{"formula": "near-interface As dangling bond with two As-Ga back bonds in Al2O3/As-terminated GaAs(001)", "case": "at a depth of 0.7 Å in GaAs, measured from interface 1 between its upper As-terminated (001) face and Al2O3", "xc": "DFT (r2SCAN)", "remark": "one site in one model; a metastable level in HSE06; the same calculation in HSE06 failed its lab check on Si and SiC", "+1/0 trap level above the GaAs valence band edge [eV]": 0.73, "0/-1 trap level above the GaAs valence band edge [eV]": 0.46}